Within PET-MAD-S 1.6+D3(BJ) (machine-learned potential), NaLi2AlF6 (R-3) is found to have a lowest optical phonon at the zone centre (negative if imaginary) of 138.1 cm⁻¹.

LaPd5Al2 (I4/mmm, No. 139) was studied in r²SCAN, where its lowest optical phonon at the zone centre (negative if imaginary) equals 76.73 cm⁻¹.

KCaBiI6 (P312, No. 149) was studied in MACE-MPA-0 (machine-learned potential), where its lowest optical phonon at the zone centre (negative if imaginary) equals 20.76 cm⁻¹.

Within PET-OMat-S+D3(BJ) (machine-learned potential), NbTe2Br2 (P-1, No. 2) (+1.5% equibiaxial strain in (001)) is found to have a lowest optical phonon at the zone centre (negative if imaginary) of 61.05 cm⁻¹.

La6Sb3Se2S (C2/m, No. 12) (uniaxially strained by -1.5% along [010]) was studied in PBEsol, where its lowest optical phonon at the zone centre (negative if imaginary) equals 57.88 cm⁻¹.

InSbS4 (P2/m) (-1.5% uniaxial strain along [010], other dimensions held) was studied in rVV10 (remark: doubtful: it relaxed to a cell whose proportions differ from the given one's by over 8%), where its lowest optical phonon at the zone centre (negative if imaginary) equals 64.50 cm⁻¹.

Ti4TaCu3 (P4/mmm, No. 123) was studied in r²SCAN, where its lowest optical phonon at the zone centre (negative if imaginary) equals 58.84 cm⁻¹.

Within PBEsol, Au2Al (Cmmm) is found to have a lowest optical phonon at the zone centre (negative if imaginary) of -46.02 cm⁻¹.

Within PBEsol, Zr2FeGe (P21/m) is found to have a lowest optical phonon at the zone centre (negative if imaginary) of 102.5 cm⁻¹.

TlBiS2 (R-3m) (at 1 GPa) was studied in PBEsol, where its lowest optical phonon at the zone centre (negative if imaginary) equals 46.75 cm⁻¹.

Within PET-OMat-S (machine-learned potential), Co2MnSb (Fm-3m) (on the lattice of Co2MnGa) is found to have a lowest optical phonon at the zone centre (negative if imaginary) of 248.3 cm⁻¹.

TaNbAsP3 (Cm, No. 8) was studied in r²SCAN, where its lowest optical phonon at the zone centre (negative if imaginary) equals 145.5 cm⁻¹.